1. reduced-density amorphous InGaZnO4 (ρ = 5.53 g cm⁻³), O atom (bonded to 3 In and 1 Ga; 3.80 Å from the defect) at interstitial H (charge +1; as a hydroxyl; nearest metals Zn at 2.4 Å, Ga at 2.5 Å, Ga at 2.5 Å, In at 2.6 Å and In at 3.0 Å): HSE06 on r2SCAN geometries (remark: such values missed their lab check; a learned potential made the glass) C_Q(¹⁷O) 2.90 MHz